1. Bi2 K1 Na1 Sn2 (No. 99): r2SCAN (remark: without LO-TO splitting) highest Γ-point phonon frequency 138 cm^-1
2. Pt2 Ta1 (No. 63), +4.5% shear strain between [001] and [100]: PET-MAD-S 1.6 (machine-learned potential) (remark: without LO-TO splitting) highest Γ-point phonon frequency 178 cm^-1
3. Hg1 Mg1 S4 Zn2 (No. 160): r2SCAN (remark: without LO-TO splitting) highest Γ-point phonon frequency 381 cm^-1
4. Pb1 Rh1 Ta1 (No. 216): PBEsol (remark: without LO-TO splitting) highest Γ-point phonon frequency 207 cm^-1
5. As1 B2 P1 (No. 26), +2.4% biaxial strain in the (001) plane: HSE06 (remark: without LO-TO splitting) highest Γ-point phonon frequency 773 cm^-1
6. zinc carbodiimide (ZnCN2) (No. 122), -1.5% uniaxial strain along [110]: r2SCAN (remark: without LO-TO splitting) highest Γ-point phonon frequency 2112 cm^-1
7. Cr7 Ge1 (No. 200): r2SCAN (remark: without LO-TO splitting) highest Γ-point phonon frequency 327 cm^-1
8. B1 Nb1 O4 (No. 216): SOGGA11 (remark: without LO-TO splitting) highest Γ-point phonon frequency 1119 cm^-1
9. Ag1 Au2 Br1 Se3 Te1 (No. 8): PBEsol (remark: without LO-TO splitting) highest Γ-point phonon frequency 218 cm^-1
10. perfluoroethylene (C2F4) (No. 14): r2SCAN+D3(BJ) (remark: without LO-TO splitting) highest Γ-point phonon frequency 1907 cm^-1
11. Cd1 Hg1 S1 Se3 Zn2 (No. 8), +1.5% biaxial strain in the (001) plane, other dimensions held: HSE06 (remark: without LO-TO splitting) highest Γ-point phonon frequency 257 cm^-1
12. Nb2 Ni1 Ru1 (No. 123), on the lattice of W2RuNi: PBEsol (remark: without LO-TO splitting) highest Γ-point phonon frequency 301 cm^-1